First-principles data

formula; case; functional; remark; SAM formation energy per molecule vs the unfunctionalized surface and gas-phase precursor (negative if exothermic) [eV]
bare Ta(110); ordered monolayer of the phosphonic acid C12H24F3O3P (R-PO(OH)2 → RPO3H* + ½ H2, R = 12,12,12-trifluorododecyl), 4.35 molecules per nm², 1 per cell; optB88-vdW on rev-vdW-DF2 geometries; not checked against measurements; -4.59